First-principles data

Hf2O3Se (No. 11); r²SCAN+rVV10; calculated VBM–CBM gap: 0.35 eV
Pd3H2 (No. 71); r²SCAN; ΔE_f: -0.06 eV per atom